RbBrF2 in P63/mmc, -2% biaxial strain in the (0001) plane | SevenNet-0 (machine-learned potential) | lowest zone-centre optic mode frequency (negative when imaginary) 21.91 cm-1
Mg2CaBN3 in P63/mmc, -1.5% biaxial strain in the (0001) plane, other dimensions held | r²SCAN | lowest zone-centre optic mode frequency (negative when imaginary) 44.56 cm-1
CoPd3 in I4/mmm | GGA-PBEsol | lowest zone-centre optic mode frequency (negative when imaginary) 150.9 cm-1
ordered Sn0.5Ge2.5C in R3m | GFN1-xTB (tight binding) | lowest zone-centre optic mode frequency (negative when imaginary) 34.68 cm-1
LuAgO in P4/nmm | GGA-PBEsol | lowest zone-centre optic mode frequency (negative when imaginary) 41.10 cm-1
TiNbTa4 in F-43m, on the lattice of TiNbCr4 | MACE-MPA-0 (machine-learned potential) | lowest zone-centre optic mode frequency (negative when imaginary) -84.05 cm-1
B3Al3P2Sb4 in P3m1 | HSE | lowest zone-centre optic mode frequency (negative when imaginary) -36.73 cm-1
H2HgNCl in Pmma, +0.5% uniaxial strain along [010] | HSE06+D3 | lowest zone-centre optic mode frequency (negative when imaginary) 38.44 cm-1
ordered Cs0.5Rb0.5AuO2 in Amm2, at 2 GPa | SevenNet-0 (machine-learned potential) | lowest zone-centre optic mode frequency (negative when imaginary) 54.87 cm-1
Zr3S3Se2Te in P3m1, -0.8% biaxial strain in the (0001) plane | r2SCAN+D3(BJ) | lowest zone-centre optic mode frequency (negative when imaginary) 21.88 cm-1
Pb3HgS3Te in Pmm2 | SevenNet-0 (machine-learned potential) | lowest zone-centre optic mode frequency (negative when imaginary) -29.63 cm-1
TaIr2Cu in I4/mmm, +1.6% biaxial strain in the (001) plane | r²SCAN | lowest zone-centre optic mode frequency (negative when imaginary) 138.3 cm-1
B5P2AsSb2 in R3m | PET-MAD-S 1.6 (machine-learned potential) | lowest zone-centre optic mode frequency (negative when imaginary) 74.17 cm-1 | lattice thermal conductivity at 300 K, averaged over x, y and z 148.5 W/m-K | κL perpendicular to c at 300 K 194.7 W/m-K | mean phonon thermal conductivity κph at 300 K, excluding phonon-isotope scattering 169.6 W/m-K
ScBiS3 in R3c, +0.8% uniaxial strain along [1-100] | HSE | lowest zone-centre optic mode frequency (negative when imaginary) 44.21 cm-1
InGa3PAs3 in Pmm2 | r²SCAN | lowest zone-centre optic mode frequency (negative when imaginary) 55.85 cm-1
4H-Ge | GGA-PBEsol | lowest zone-centre optic mode frequency (negative when imaginary) 46.62 cm-1